Computed values

Q: What does DFT-r2SCAN give for a (210)-oriented Mg₂Ir₅SiB₂ surface (P4/mbm) (outermost layer Mg, subsurface Mg₂Ir₃Si)?
A: The workfunction is 4.32 eV.

Task: estimate the DFT-HSE06 result for Ti on Si's site next to interstitial H in β-Si3N4 (P63/m) (remark: some electrons of Ti_Si–H_i(-3) may be the host's own).
Answer: total magnetization for charge state q = -3 0 μB

Task: estimate the DFT-r2SCAN result for a (001)-oriented YPt₃P surface (P4mm) (outermost layer Y, subsurface Pt and, on the other side, outermost layer P, subsurface 2 Pt).
Answer: γ_avg 1.39 J/m^2 and average tensile surface stress (τ11 + τ22)/2 0.3 N/m

Task: estimate the r2SCAN with HSE06 band edges result for a silicon monovacancy (V_{Si}) in Ge₇Si₂₅ (P1) (crystallographic site 1a located at 0.87, 0.88, 0.13) (remark: further charges may be stable).
Answer: number of unpaired electrons in the 0 charge state 0.00, number of unpaired electrons in the -1 charge state 1 and number of unpaired electrons in the -2 charge state 0.00

Q: What does DFT-r2SCAN give for the (0001) surface of Y10In3Sn3 (P-62m) (ending in Y3Sn3 over 2 Y)?
A: The workfunction is 3.96 eV.

Q: What does r2SCAN+U give for a neutral fluorine monovacancy (v_{F}) in Mn₂VF₆ (P4₂/mnm) (4f position, fractional coordinates 0.3, 0.3, 0, F-rich chemical potential)?
A: The E_f is 6.01 eV.

Q: What does DFT-HSE06 give for migration of the Sr_{Ti}–V_{Ti} pair in titanium dioxide (I4₁/amd) (anatase, q = -6) (remark: The guest and the vacancy have formal charges of one sign, so they may repel, and be kept together only by the definition)?
A: The migration barrier along [1 0 0] is 2.28 eV.

Q: What does DFT-r2SCAN give for a (10-10)-oriented La₁₆Al₁₃ surface (P-62m) (outermost layer Al, subsurface 2 La)?
A: The γ_surf is 0.95 J/m^2.

Task: estimate the DFT-HSE06 result for the (110) surface of ZnRhF5 (C2/c) (ending in Zn over F, from the bulk band edges).
Answer: CBM depth below vacuum 5.94 eV

Q: What does DFT-HSE06 give for hafnium hopping between interstitial positions in aluminum nitride (q = +2)?
A: The migration barrier within the (0 0 1) plane is 2.37 eV.

Q: What does r2SCAN with HSE06 band edges give for a copper monovacancy (V_{Cu}) in CuNb₃O₈ (P2₁/c) (growth conditions giving the lowest defect formation energy) (remark: further charges may be stable)?
A: The defect formation energy at mid-gap is -0.08 eV.

Q: What does r2SCAN+rVV10 give for C9H6CoN6O2 (C2/m)?
A: The energy cost of exfoliation per unit area (ΔE_exf) is 22.0 meV/Å^2, the E_exfol/atom is 36 meV atom⁻¹, the monolayer ionization energy is 5.09 eV, the electron affinity of the monolayer is 3.63 eV and the net magnetisation M of the isolated layer is 3 μB per formula unit.

Task: estimate the r2SCAN with HSE06 band edges result for chromium at the niobium position (Cr_{Nb}) in B-niobium pentoxide (C2/c).
Answer: trap level Et − Ev (+/0) 1.81 eV, trap depth Ec − Et (+/0) 2.26 eV, trap level Et − Ev (0/-) 2.25 eV, trap depth Ec − Et (0/-) 1.82 eV, trap level Et − Ev (-/2-) 2.28 eV and trap depth Ec − Et (-/2-) 1.79 eV

Task: estimate the r2SCAN+rVV10 result for a (110)-oriented vacancy-ordered double perovskite cesium tellurium chloride surface (Fm-3m) (outermost layer half a layer of Cl, subsurface Cs₂TeCl₂, from the bulk band edges).
Answer: CBM depth below vacuum 3.89 eV

Q: What does DFT-r2SCAN give for a (10-10)-oriented zinc oxide surface (P6₃mc) (outermost layer half a layer of ZnO, subsurface ZnO)?
A: The perpendicular relaxation of the outermost zinc atoms away from the slab's central plane is -0.43 Å and the perpendicular relaxation of the outermost oxygen atoms away from the slab's central plane is -0.07 Å.

Task: estimate the DFT-r2SCAN result for a (110)-oriented silver surface (outermost layer half a layer of Ag, subsurface Ag).
Answer: perpendicular relaxation of the outermost silver atoms away from the slab's central plane -0.17 Å

Q: What does DFT-r2SCAN give for a neutral N vacancy in Ca2CrN3 (P-1) (site 2i at 0.31 0.9 0.49, N-rich)?
A: The defect formation energy (no ionic relaxation) is 3.26 eV and the Δμ_tot is 1 μB.

Q: What does r2SCAN+rVV10 with HSE06 band edges give for potassium at the molybdenum position (K_{Mo}) in 2H-molybdenum disulfide (P6₃/mmc) (remark: further charges may be stable)?
A: The number of unpaired electrons in the 0 charge state is 1, the number of unpaired electrons in the -2 charge state is 1 and the number of unpaired electrons in the -3 charge state is 0.00.

Task: estimate the r2SCAN with HSE06 band edges result for K on Ba's site in BaMg3TiN4 (Cm) (in the growth that favours it most) (remark: further charges may be stable).
Answer: formation energy at the VBM for charge state 0 1.82 eV and formation energy at the VBM for charge state -1 2.41 eV

Task: estimate the DFT-HSE06 result for Al on Ge's site in GeSi7 (P-43m).
Answer: trap level Et − Ev (0/-) 0.05 eV and trap depth Ec − Et (0/-) 0.92 eV

Task: estimate the r2SCAN+rVV10 with HSE06 band edges result for aluminum at the zinc position (Al_{Zn}) in Zn₃BeTe₄ (P-43m) (growth conditions giving the lowest defect formation energy).
Answer: defect formation energy at mid-gap 0.55 eV

Q: What does r2SCAN with HSE06 band edges give for an oxygen-on-fluorine antisite defect (O_{F}) in Pr₅Si₂O₈(SeO₃)₃F (P-1)?
A: The number of unpaired electrons in the +1 charge state is 0.00, the number of unpaired electrons in the 0 charge state is 1 and the number of unpaired electrons in the -1 charge state is 0.00.

Q: What does r2SCAN+rVV10 with HSE06 band edges give for antimony at the tin position (Sb_{Sn}) in Ag₂HgSnTe₃S (Cm)?
A: The trap level Et − Ev (+/0) is 0.35 eV and the trap depth Ec − Et (+/0) is 0.20 eV.

Q: What does DFT-r2SCAN give for a (0001)-oriented ordered Ca₂Ge₀.₅Si₀.₅ surface (R-3m) (outermost layer Ca, subsurface Si and, on the other side, outermost layer Ca, subsurface Ge)?
A: The γ_avg is 0.55 J/m^2 and the average tensile surface stress (τ11 + τ22)/2 is 1.2 N/m.